crystal	symmetry	functional	remark	result
GaInS₂	R3m	MGGAC	-	hole effective mass mh* harmonically averaged over directions 0.481 m_e
BaSnWO₆	P312	MS-PBEl	doubtful	hole effective mass mh* harmonically averaged over directions 2.219 m_e
CsTaOCl₄	C2	TASK	doubtful	hole effective mass mh* harmonically averaged over directions 2.274 m_e
Mg2Zn3Se4Te	R3m	LDA	-	hole effective mass mh* harmonically averaged over directions 0.387 m_e
half-Heusler TiPdGe	-	WC	-	hole effective mass mh* harmonically averaged over directions 0.836 m_e
Na₂LiNb₃O₆	Cm	LMBJ	-	hole effective mass mh* harmonically averaged over directions 0.962 m_e
Si₂STe₃	Cm	optB86b-vdW	-	hole effective mass mh* harmonically averaged over directions 1.382 m_e
CsSnO6I	P312	r²SCAN	-	hole effective mass mh* harmonically averaged over directions 3.523 m_e
CsK₂RbAu₂P₂	Pm	HSE	-	hole effective mass mh* harmonically averaged over directions 1.926 m_e; energy of mixing ΔE_mix (reference states: Cs₃RbAu₂P₂ and K₃RbAu₂P₂, both in space group Pm) 11.34 meV atom⁻¹
AuAsSe₄	P1̄	HSE06+D3(BJ)	doubtful	hole effective mass mh* harmonically averaged over directions 0.572 m_e
YAlO3	Pmc21	r2SCAN+rVV10	doubtful	hole effective mass mh* harmonically averaged over directions 1.527 m_e
CdSiCl₆	R3̄	SG4	-	hole effective mass mh* harmonically averaged over directions 1.811 m_e; G_VRH 16.25 GPa; Young's modulus (Voigt–Reuss–Hill average) 40.85 GPa; elastic stiffness constant C11 43.66 GPa; elastic stiffness constant C12 11.74 GPa
Cd₂Zn₄S₂TeSe₃	C2	GLLB-SC	-	hole effective mass mh* harmonically averaged over directions 0.303 m_e
Be₅SSe₄	R3m	r²SCAN	-	hole effective mass mh* harmonically averaged over directions 0.411 m_e
FrYS₂	P6₃/mmc	LAK	-	hole effective mass mh* harmonically averaged over directions 0.752 m_e
CsLiSe	P4/nmm	GGA-PBEsol	-	hole effective mass mh* harmonically averaged over directions 0.919 m_e; G_VRH 12.97 GPa; Young's modulus (Voigt–Reuss–Hill average) 32.19 GPa; elastic stiffness constant C11 41.49 GPa; elastic stiffness constant C12 10.03 GPa
TlSnGaF₆	P3	TASK	doubtful	hole effective mass mh* harmonically averaged over directions 3.281 m_e
Al₄SeS₃H₄	P1	rVV10	doubtful	hole effective mass mh* harmonically averaged over directions 2.254 m_e
Tl2ZrBr6	R-3	r2SCAN+rVV10	-	hole effective mass mh* harmonically averaged over directions 1.422 m_e
Pb2Sn2CdTe5	P3m1	r2SCAN+SOC	-	hole effective mass mh* harmonically averaged over directions 0.460 m_e
Sr3Sc4O9	R3	r²SCAN	doubtful	hole effective mass mh* harmonically averaged over directions 3.285 m_e
Rb₄Br₂IClF₄	Amm2	r²SCAN	doubtful	hole effective mass mh* harmonically averaged over directions 2.266 m_e
K2YBiSeS3	Pm	r²SCAN	doubtful	hole effective mass mh* harmonically averaged over directions 0.657 m_e
AgScPbO₄	I4̄	WC	doubtful: it relaxed to a cell whose proportions differ from the given one's by over 8%	hole effective mass mh* harmonically averaged over directions 3.817 m_e
SrCaNI	R3̄m	WC	doubtful	hole effective mass mh* harmonically averaged over directions 3.165 m_e
Na₂CuAsS₄	I4̄2m	TASK	doubtful	hole effective mass mh* harmonically averaged over directions 3.885 m_e
Na₂SnZrSe₂S₂	P2/m	HSE	doubtful: the gap is so narrow that the bands may be inverted	hole effective mass mh* harmonically averaged over directions 0.312 m_e
NaGe₂H₃O₅	P1	r²SCAN	doubtful	hole effective mass mh* harmonically averaged over directions 2.409 m_e
Ge₂BiGaTe₅	Cm	LDA	-	hole effective mass mh* harmonically averaged over directions 0.298 m_e
Al3PAsSb	P3m1	r²SCAN	-	hole effective mass mh* harmonically averaged over directions 0.266 m_e; G_VRH 41.59 GPa; Young's modulus (Voigt–Reuss–Hill average) 104.4 GPa; elastic stiffness constant C11 132.8 GPa; elastic stiffness constant C12 42.11 GPa
HgAlAsSe	R3m	MVS	-	hole effective mass mh* harmonically averaged over directions 0.295 m_e
AgMgVSO₃	P1	r²SCAN	doubtful	hole effective mass mh* harmonically averaged over directions 2.069 m_e